## AlCoNa2O4 (20-1) in P2/m, No. 10, no spin
r²SCAN results
γ_surf: 1.47 J/m²

## HgI4Li2Zn (301) in I-42m, No. 121
r²SCAN results
remark: perhaps lowered by a distortion
γ_surf: 0.02 J/m²

## ReSiZr (001) in Pnma, No. 62
r²SCAN results
γ_surf: 2.31 J/m²

## Al2Cu7MnSi2 (100) in P2/c, No. 13
r²SCAN results
γ_surf: 1.34 J/m²

## α-Fe2O3 (0001) in R-3c, No. 167
r2SCAN+U results
γ_surf: 1.40 J/m²
lab value: Fe2O3 (R-3c): mean surface energy 1.35 J/m² (300 K)

## Ni2Pd4Ag in I4/mmm, (107) surface
r²SCAN results
γ_surf: 1.42 J/m²

## LiLa3HfTiO9 in P-1, (10-2) surface
r²SCAN results
remark: perhaps lowered by a distortion
γ_surf: 1.27 J/m²

## Cr2P (111) in Pnma, No. 62
r²SCAN results
γ_surf: 1.54 J/m²

## CaCuN (001) in P4_2/mmc, No. 131
r²SCAN results
γ_surf: 1.33 J/m²

## KNa2CdBiO in Cmcm, (010) surface
r2SCAN+rVV10 results
γ_surf: 0.32 J/m²

## B6Cd3Ti4 (0001) in P-6m2, No. 187
r²SCAN results
γ_surf: 0.82 J/m²

## MgPt (111) in P2_13, No. 198
r²SCAN results
γ_surf: 1.41 J/m²

## BaCrS3 (100) in Immm, No. 71
r²SCAN results
γ_surf: 0.24 J/m²

## Mn2SiO4 in I-42d, (101) surface
r2SCAN+U results
γ_surf: 1.11 J/m²

## ScCuGe in F-43m, (311) surface
r²SCAN results
γ_surf: 1.77 J/m²

## O6Re2Ru (011) in Pbcn, No. 60
r²SCAN results
γ_surf: 1.72 J/m²

## AgInS2 (331) in Fd-3m, No. 227
r²SCAN results
remark: may be polar
γ_surf: 0.58 J/m²

## F2Sr (001) in Amm2, No. 38
r²SCAN results
γ_surf: 0.66 J/m²
lab value: F2Sr (fluorite, Fm-3m): surface energy 0.42 J/m² (controlled cleavage)

## Cr6Ge6MgTi5 (211) in Amm2, No. 38
r²SCAN results
γ_surf: 1.78 J/m²

## AlB2-type B2Zr (10-12) in P6/mmm, No. 191
r²SCAN results
γ_surf: 3.54 J/m²

## CaCuGeLiSe4 (110) in I-4, No. 82
r²SCAN results
γ_surf: 0.55 J/m²

## GeMn2Te2V (100) in Cmcm, No. 63
r2SCAN+rVV10 results
γ_surf: 0.42 J/m²

## AgMoNaO4 (001) in Imma, No. 74
r²SCAN results
γ_surf: 0.35 J/m²

## Cr6GaGe in Pm-3, (110) surface
r²SCAN results
γ_surf: 1.82 J/m²

## InRh2V (211) in Fm-3m, No. 225
r²SCAN results
γ_surf: 1.75 J/m²

## Mn11Nb4V3 (11-20) in P-3m1, No. 164
PBEsol results
γ_surf: 3.10 J/m²

## AlMn2Pd2 (103) in I4/mmm, No. 139
r²SCAN results
γ_surf: 1.65 J/m²

## Zr6O2N in Pnnm, (001) surface
r²SCAN results
γ_surf: 1.82 J/m²

## F5FeMn (10-1) in C2/c, No. 15
r2SCAN+U results
γ_surf: 0.45 J/m²

## Mg2NNbO5Ti (110) in P1, No. 1
r²SCAN results
γ_surf: 1.20 J/m²

## epsilon1-Cu3Ge in Pmmn, (001) surface
r²SCAN results
γ_surf: 1.04 J/m²

## Mn3NiSc2 (01-15) in R-3m, No. 166
r²SCAN results
γ_surf: 1.71 J/m²